{"formula": "the reaction RuO(EtCp)* → Ru(EtCp)* + O* on Ru(0001)", "xc": "harmonic transition-state theory on rev-vdW-DF2", "remark": "this method missed its lab check on barriers", "log10(kf/s⁻¹) at 200 °C": 11.0, "log10(kf/s⁻¹) at 300 °C": 11.3, "log10(kf/s⁻¹) at 400 °C": 11.5, "log₁₀(k_−1/s⁻¹), reverse step, per site with θ = 1 for each reacting adsorbate, T = 300 °C": 5.6}
{"formula": "CCCC* + C2* formation from open-chain C6* on the Mo(321) slab", "case": "chain-C6: a chain of bare carbon atoms", "xc": "harmonic transition-state theory on optB88-vdW//rev-vdW-DF2", "remark": "the same calculation in rev-vdW-DF2 missed its lab check on barriers; further bonds break past the saddle", "log10(kf/s⁻¹) at 200 °C": 8.3, "log10(kf/s⁻¹) at 300 °C": 9.2, "log10(kf/s⁻¹) at 400 °C": 9.8, "log₁₀(k_−1/s⁻¹), reverse step, per site with θ = 1 for each reacting adsorbate, T = 300 °C": 2.9}